Calculated properties

Compound  Space group  Case  Functional  Remark  Result
In₂Se₄Te  I4/m  Ni_Te  r2SCAN+rVV10 with HSE06 band edges  further charges may be stable  ZPL energy for hole capture by the -1 charge state 1.60 eV; lattice relaxation energy for hole capture by the -1 charge state 0.31 eV; average phonon energy ⟨ħω⟩ for hole trapping at a defect of charge -1 21 meV; lower-bound Huang-Rhys factor for capture of a hole by the defect with charge -1 14.6; classical barrier ΔEb for non-radiative hole capture in the -1 charge state 1.36 eV; peak photon energy emitted if hole capture by the -1 charge state is radiative 1.29 eV
chalcopyrite AgInS2  I-42d  (101) surface, ending in Ag over S, from the bulk band edges  DFT-r2SCAN  -  ionisation energy 5.82 eV
low quartz (O₂Si)  -  (As_Si + C_Si) complex  DFT-HSE06  -  total spin moment for q = +1 0 μ_B
beta-HfS₃Sr  -  Hfᵢ  r2SCAN with HSE06 band edges  further charges may be stable  unpaired-spin count for q = +4 0.00; unpaired-spin count for q = +3 1; unpaired-spin count for q = +1 1
α-Bi₂O₅Se  -  Er_Bi, defect on 8d at 0.11, 0.09, 0.47, under the growth conditions where it forms most easily  r2SCAN+rVV10 with HSE06 band edges  -  defect formation energy with EF halfway between the VBM and CBM -0.01 eV
BaO₁₀Sc₂Si₃  P2₁/m  Zr_Sc  r2SCAN with HSE06 band edges  -  ZPL energy for hole capture by the 0 charge state 5.43 eV; lattice relaxation energy for hole capture by the 0 charge state 1.23 eV; average phonon energy ⟨ħω⟩ for hole trapping at a defect of charge 0 70 meV; lower-bound Huang-Rhys factor for capture of a hole by the defect with charge 0 17.4; classical barrier ΔEb for non-radiative hole capture in the 0 charge state 3.61 eV; peak photon energy emitted if hole capture by the 0 charge state is radiative 4.21 eV
YRh3C  Pm-3m  (111) surface, ending in YRh3 over C  DFT-r2SCAN  -  work function φ 4.40 eV
Ga2Hf5N3  R-3m  (0001) surface, ending in Hf over N  DFT-r2SCAN  -  work function φ 4.53 eV
BiLiSr  Pnma  (001) face, Sr-terminated, with Bi beneath  r2SCAN+rVV10  -  E_CBM − ESS (lowest unoccupied surface state) 0.40 eV; mean in-plane tensile surface stress 0.1 N/m
La₆P₃S₂Se  C2/m  (001) face, terminated by half a layer of P, with La and S beneath  r2SCAN+rVV10  -  mean in-plane tensile surface stress 0.4 N/m
spinel Al₂S₄Zn  -  -  r2SCAN with HSE06 band edges  -  p-type pinning energy E_pin(p) − E_VBM 1.09 eV; n-type doping limit (E_CBM − EF) 0.33 eV
AgNiS₃Sb  P2₁2₁2₁  v_Ni, Δμ at the growth limit of lowest defect ΔHf  r2SCAN with HSE06 band edges  further charges may be stable  defect formation energy with EF halfway between the VBM and CBM 1.26 eV
ordered Hf₀.₅Ti₀.₅O₂  P2/c  Al_Ti, Δμ at the growth limit of lowest defect ΔHf  r2SCAN with HSE06 band edges  -  charge-state +1 formation energy (EF at the VB maximum) 1.02 eV; charge-state 0 formation energy (EF at the VB maximum) 1.77 eV; charge-state -1 formation energy (EF at the VB maximum) 2.74 eV
NbRhIr2  P4/mmm  (111) surface, ending in NbRhIr2 over NbRhIr2  DFT-r2SCAN  -  outward displacement of the outermost Nb atoms relative to the slab centre -0.09 Å; outward displacement of the outermost Rh atoms relative to the slab centre -0.06 Å; outward displacement of the outermost Ir atoms relative to the slab centre -0.06 Å
InS  Pnnm  Cl_S, Δμ at the growth limit of lowest defect ΔHf  r2SCAN with HSE06 band edges  -  defect formation energy with EF halfway between the VBM and CBM 0.10 eV
Cu2Cd0.5Zn0.5GeTe4  I-42m  random alloy  r2SCAN+rVV10  -  alloy mixing energy E_mix 1.0 meV/atom; mixing enthalpy interaction parameter 0.033 eV per shared site; volumetric mass density 6.04 g cm⁻³; excess volume relative to Vegard's law 0.0 %